{"formula": "the reaction Ti(CH3NCH2)* → Ti* + CH3NCH2* on N/Ti-terminated TiN(100)", "xc": "harmonic transition-state theory on rev-vdW-DF2", "remark": "this method missed its lab check on barriers", "log10 k_fwd (s⁻¹) at 200 °C": -7.9, "log10 k_fwd (s⁻¹) at 300 °C": -4.3, "log10 k_fwd (s⁻¹) at 400 °C": -1.8, "log10 of the reverse rate coefficient in s⁻¹ per surface site at 300 °C, for unit coverages of the reacting species": 9.3}
{"formula": "CH3C(O)O(a) → CH3CO(a) + O(a) on the Rh(111) facet", "xc": "harmonic transition-state theory on RPBE//rev-vdW-DF2", "log10 k_fwd (s⁻¹) at 200 °C": -2.8, "log10 k_fwd (s⁻¹) at 300 °C": -0.2, "log10 k_fwd (s⁻¹) at 400 °C": 1.6, "log10 of the reverse rate coefficient in s⁻¹ per surface site at 300 °C, for unit coverages of the reacting species": 3.6}
{"formula": "the reaction cyclo[C(CHCH)CHCHCHCH]* → cyclo[C(CHC)CHCHCHCH]* + H* on Ir(111)", "xc": "harmonic transition-state theory on rev-vdW-DF2", "remark": "this method missed its lab check on barriers", "log10 k_fwd (s⁻¹) at 200 °C": 8.6, "log10 k_fwd (s⁻¹) at 300 °C": 9.4, "log10 k_fwd (s⁻¹) at 400 °C": 10.0, "log10 of the reverse rate coefficient in s⁻¹ per surface site at 300 °C, for unit coverages of the reacting species": 8.8}
{"formula": "reaction Ru(C6H6)(chd)* → Ru(cyclo[CH2CHCHCHCHCH])(C6H6)* + H* on Ru(0001) precovered with 7.5 O per nm²", "case": "1.59 nm² cell, chd: 1,3-cyclohexadiene", "xc": "harmonic transition-state theory on optB88-vdW//rev-vdW-DF2", "remark": "the same calculation in rev-vdW-DF2 missed its lab check on clean surfaces' barriers; may be too fast, as any rise to the separated fragments isn't counted", "log10 k_fwd (s⁻¹) at 200 °C": 2.3, "log10 k_fwd (s⁻¹) at 300 °C": 4.2, "log10 k_fwd (s⁻¹) at 400 °C": 5.5}
{"formula": "reaction HBr* + O* → OH* + Br* on Mo/N-terminated β-Mo2N(001)", "xc": "harmonic transition-state theory on optB88-vdW//rev-vdW-DF2", "remark": "the same calculation in rev-vdW-DF2 missed its lab check on barriers; no saddle, as the path falls straight to the products", "log₁₀(k_1/s⁻¹), forward step, per site with θ = 1 for each adsorbed reactant, T = 200 °C": 12.0, "log₁₀(k_1/s⁻¹), forward step, per site with θ = 1 for each adsorbed reactant, T = 300 °C": 12.2, "log₁₀(k_1/s⁻¹), forward step, per site with θ = 1 for each adsorbed reactant, T = 400 °C": 12.3, "log10 of the reverse rate coefficient in s⁻¹ per surface site at 300 °C, for unit coverages of the reacting species": -2.4}
{"formula": "SiH2Cl2* → SiHCl2* + H* on Si-terminated CoSi2(111) with 16.1 Si/nm² preadsorbed", "case": "1.12 nm² cell", "xc": "harmonic transition-state theory on r2SCAN+rVV10//rev-vdW-DF2", "remark": "the same calculation in rev-vdW-DF2 missed its lab check on clean surfaces' barriers", "log10 k_fwd (s⁻¹) at 200 °C": 7.1, "log10 k_fwd (s⁻¹) at 300 °C": 8.0, "log10 k_fwd (s⁻¹) at 400 °C": 8.6, "log10 of the reverse rate coefficient in s⁻¹ per surface site at 300 °C, for unit coverages of the reacting species": -0.3, "log10 of the reactive sticking probability at 300 °C": -5.0}
{"formula": "reaction Ir(cyclo[C(CHCH3)CHCHCHCH])* → Ir* + cyclo[C(CHCH3)CHCHCHCH]* on Si-terminated IrSi(011) (axes b < a < c)", "xc": "harmonic transition-state theory on optB88-vdW//rev-vdW-DF2", "remark": "the same calculation in rev-vdW-DF2 missed its lab check on barriers; the saddle is mainly another motion than the bond's breaking", "log10 k_fwd (s⁻¹) at 200 °C": -4.0, "log10 k_fwd (s⁻¹) at 300 °C": -1.0, "log10 k_fwd (s⁻¹) at 400 °C": 1.0, "log10 of the reverse rate coefficient in s⁻¹ per surface site at 300 °C, for unit coverages of the reacting species": 11.1}
{"formula": "CH3C(O)CHC(CH2)O* dissociation to CH3CCHC(CH2)O* + O* on the NiSi(111) surface exposing both Ni and Si", "xc": "harmonic transition-state theory on RPBE//rev-vdW-DF2", "remark": "the barrier may be far too high, as the path may not begin at the reactant's lowest pose", "log10 k_fwd (s⁻¹) at 200 °C": 3.7, "log10 k_fwd (s⁻¹) at 300 °C": 5.4, "log10 k_fwd (s⁻¹) at 400 °C": 6.6, "log10 of the reverse rate coefficient in s⁻¹ per surface site at 300 °C, for unit coverages of the reacting species": -0.1}
{"formula": "CH3CHCH(ads) → CH3CCH(ads) + H(ads) on Al-terminated θ-phase CuAl2(001)", "xc": "harmonic transition-state theory on rev-vdW-DF2", "remark": "this method missed its lab check on barriers", "log10 k_fwd (s⁻¹) at 200 °C": 3.4, "log10 k_fwd (s⁻¹) at 300 °C": 5.2, "log10 k_fwd (s⁻¹) at 400 °C": 6.4, "log10 of the reverse rate coefficient in s⁻¹ per surface site at 300 °C, for unit coverages of the reacting species": 8.7}
{"formula": "reaction Sc(MeCp)3* + H* → Sc(MeCp)2* + MeCpH* on Al/Sc-terminated Al3Sc(111)", "case": "MeCpH: 1-methylcyclopentadiene", "xc": "harmonic transition-state theory on rev-vdW-DF2", "remark": "this method missed its lab check on barriers; the saddle is only one stage's, and another may be higher; DFT didn't follow the whole path", "log₁₀(k_1/s⁻¹), forward step, per site with θ = 1 for each adsorbed reactant, T = 200 °C": -0.8, "log₁₀(k_1/s⁻¹), forward step, per site with θ = 1 for each adsorbed reactant, T = 300 °C": 1.6, "log₁₀(k_1/s⁻¹), forward step, per site with θ = 1 for each adsorbed reactant, T = 400 °C": 3.3, "log10 of the reverse rate coefficient in s⁻¹ per surface site at 300 °C, for unit coverages of the reacting species": 3.1}
{"formula": "reaction cyclo[C(CH2CH3)CH2CH2CHCH]* → EtCpH* + H* on Ru/Si-terminated CsCl-type RuSi(110)", "case": "EtCpH: 1-ethylcyclopentadiene", "xc": "harmonic transition-state theory on optB88-vdW//rev-vdW-DF2", "remark": "the same calculation in rev-vdW-DF2 missed its lab check on barriers", "log10 k_fwd (s⁻¹) at 200 °C": 5.1, "log10 k_fwd (s⁻¹) at 300 °C": 6.5, "log10 k_fwd (s⁻¹) at 400 °C": 7.5, "log10 of the reverse rate coefficient in s⁻¹ per surface site at 300 °C, for unit coverages of the reacting species": 5.6}
{"formula": "reaction CCCC* → 2 C2* on Si-terminated C54-TiSi2(111)", "xc": "harmonic transition-state theory on optB88-vdW//rev-vdW-DF2", "remark": "the same calculation in rev-vdW-DF2 missed its lab check on barriers; the surface itself rearranges", "log10 k_fwd (s⁻¹) at 200 °C": 1.5, "log10 k_fwd (s⁻¹) at 300 °C": 3.6, "log10 k_fwd (s⁻¹) at 400 °C": 5.1, "log10 of the reverse rate coefficient in s⁻¹ per surface site at 300 °C, for unit coverages of the reacting species": 5.3}
{"formula": "PH2* → PH* + H* on the Si-terminated NiSi2(111) surface", "xc": "harmonic transition-state theory on RPBE//rev-vdW-DF2", "log10 k_fwd (s⁻¹) at 200 °C": 3.3, "log10 k_fwd (s⁻¹) at 300 °C": 4.8, "log10 k_fwd (s⁻¹) at 400 °C": 5.9, "log10 of the reverse rate coefficient in s⁻¹ per surface site at 300 °C, for unit coverages of the reacting species": 4.6}
{"formula": "reaction Al(CH3CH(CH2)CH3)3Cl* + Ni(tmeda)Cl* → Ni(CH3CH(CH2)CH3)(tmeda)Cl* + Al(CH3CH(CH2)CH3)2Cl* on Al/Ni-terminated NiAl(110)", "case": "tmeda: tetramethylethylenediamine", "xc": "harmonic transition-state theory on RPBE//rev-vdW-DF2", "remark": "only an estimate, as no saddle converged; further bonds break past the saddle", "log₁₀(k_1/s⁻¹), forward step, per site with θ = 1 for each adsorbed reactant, T = 200 °C": -12.0, "log₁₀(k_1/s⁻¹), forward step, per site with θ = 1 for each adsorbed reactant, T = 300 °C": -7.5, "log₁₀(k_1/s⁻¹), forward step, per site with θ = 1 for each adsorbed reactant, T = 400 °C": -4.3, "log10 of the reverse rate coefficient in s⁻¹ per surface site at 300 °C, for unit coverages of the reacting species": -8.5}
{"formula": "reaction Co(tmeda)Cl* → CoCl* + tmeda* on Co/Si-terminated CoSi(100) precovered with 15.4 Si per nm²", "case": "1.56 nm² cell, tmeda: tetramethylethylenediamine", "xc": "harmonic transition-state theory on rev-vdW-DF2", "remark": "this method missed its lab check on clean surfaces' barriers; the surface itself rearranges; an adsorbed state may be short-lived; the saddle has no imaginary mode on a rigid slab; the layer is metastable; a lower path, on which other bonds change too, may exist; DFT didn't follow the whole path; the saddle is mainly another motion than the bond's breaking", "log10 k_fwd (s⁻¹) at 200 °C": 3.0, "log10 k_fwd (s⁻¹) at 300 °C": 5.0, "log10 k_fwd (s⁻¹) at 400 °C": 6.5}
{"formula": "the reaction Al(CH3CH(CH2)CH3)2(Cp)* → Al(CH3CH(CH2)CH3)(Cp)* + CH3CH(CH2)CH3* on Al/Rh-terminated RhAl(110)", "xc": "harmonic transition-state theory on r2SCAN+rVV10//rev-vdW-DF2", "remark": "the same calculation in rev-vdW-DF2 missed its lab check on barriers", "log10 k_fwd (s⁻¹) at 200 °C": 8.1, "log10 k_fwd (s⁻¹) at 300 °C": 8.8, "log10 k_fwd (s⁻¹) at 400 °C": 9.3, "log10 of the reverse rate coefficient in s⁻¹ per surface site at 300 °C, for unit coverages of the reacting species": 6.3, "log10 of the reactive sticking probability at 300 °C": 0.0}
{"formula": "elementary step CH3CHCH* → CH2CHCH* + H* on the Si-terminated (011) surface of MnP-type RhSi (axes b < a < c)", "xc": "harmonic transition-state theory on optB88-vdW//rev-vdW-DF2", "remark": "the same calculation in rev-vdW-DF2 missed its lab check on barriers", "log10 k_fwd (s⁻¹) at 200 °C": 3.2, "log10 k_fwd (s⁻¹) at 300 °C": 4.7, "log10 k_fwd (s⁻¹) at 400 °C": 5.8, "log10 of the reverse rate coefficient in s⁻¹ per surface site at 300 °C, for unit coverages of the reacting species": 5.0}
{"formula": "SiCl3I* → SiCl2I* + Cl* on the Si-terminated Mo3Si(110) surface", "xc": "harmonic transition-state theory on optB88-vdW//rev-vdW-DF2", "remark": "the same calculation in rev-vdW-DF2 missed its lab check on barriers; an adsorbed state has a lower form, perhaps behind a barrier; DFT didn't follow the whole path", "log10 k_fwd (s⁻¹) at 200 °C": 11.2, "log10 k_fwd (s⁻¹) at 300 °C": 11.4, "log10 k_fwd (s⁻¹) at 400 °C": 11.6}
{"formula": "CH3CHC* dissociation to CH3CC* + H* on the CoAl(110) surface exposing both Al and Co", "xc": "harmonic transition-state theory on rev-vdW-DF2", "remark": "this method missed its lab check on barriers", "log10 k_fwd (s⁻¹) at 200 °C": 6.9, "log10 k_fwd (s⁻¹) at 300 °C": 8.1, "log10 k_fwd (s⁻¹) at 400 °C": 9.0, "log10 of the reverse rate coefficient in s⁻¹ per surface site at 300 °C, for unit coverages of the reacting species": 4.8}
{"formula": "SiHBr2* → SiBr2* + H* on the Si-terminated TaSi2(10-12) surface", "xc": "harmonic transition-state theory on r2SCAN+rVV10//rev-vdW-DF2", "remark": "the same calculation in rev-vdW-DF2 missed its lab check on barriers", "log10 k_fwd (s⁻¹) at 200 °C": 11.2, "log10 k_fwd (s⁻¹) at 300 °C": 11.6, "log10 k_fwd (s⁻¹) at 400 °C": 11.9, "log10 of the reverse rate coefficient in s⁻¹ per surface site at 300 °C, for unit coverages of the reacting species": 10.4}
{"formula": "CH2C* → CH2* + C* on Si-terminated Mo5Si3(110)", "xc": "harmonic transition-state theory on rev-vdW-DF2", "remark": "this method missed its lab check on barriers; the barrier may be too low, as DFT didn't follow the whole path", "log10 k_fwd (s⁻¹) at 200 °C": -4.1, "log10 k_fwd (s⁻¹) at 300 °C": -1.1, "log10 k_fwd (s⁻¹) at 400 °C": 1.0, "log10 of the reverse rate coefficient in s⁻¹ per surface site at 300 °C, for unit coverages of the reacting species": 5.4}
{"formula": "CH3CH2OH(a) → CH3CHOH(a) + H(a) on the Ni(111) facet", "xc": "harmonic transition-state theory on RPBE//rev-vdW-DF2", "log10 k_fwd (s⁻¹) at 200 °C": 5.2, "log10 k_fwd (s⁻¹) at 300 °C": 6.5, "log10 k_fwd (s⁻¹) at 400 °C": 7.5, "log10 of the reverse rate coefficient in s⁻¹ per surface site at 300 °C, for unit coverages of the reacting species": 9.8, "log10 of the reactive sticking probability at 300 °C": -10.8}
{"formula": "CH3C(CH)N* + O* → CH3C(C)N* + OH* step on the (321) surface of Mo", "xc": "harmonic transition-state theory on r2SCAN+rVV10//rev-vdW-DF2", "remark": "the same calculation in rev-vdW-DF2 missed its lab check on barriers", "log₁₀(k_1/s⁻¹), forward step, per site with θ = 1 for each adsorbed reactant, T = 200 °C": -0.9, "log₁₀(k_1/s⁻¹), forward step, per site with θ = 1 for each adsorbed reactant, T = 300 °C": 1.5, "log₁₀(k_1/s⁻¹), forward step, per site with θ = 1 for each adsorbed reactant, T = 400 °C": 3.2, "log10 of the reverse rate coefficient in s⁻¹ per surface site at 300 °C, for unit coverages of the reacting species": 5.4}
{"formula": "splitting of chemisorbed CHNH2 into adsorbed CNH2 and a hydrogen adatom on Si-terminated WSi2(112) with the tetragonal structure", "xc": "harmonic transition-state theory on rev-vdW-DF2", "remark": "this method missed its lab check on barriers; the surface itself rearranges", "log10 k_fwd (s⁻¹) at 200 °C": 4.3, "log10 k_fwd (s⁻¹) at 300 °C": 5.9, "log10 k_fwd (s⁻¹) at 400 °C": 7.0}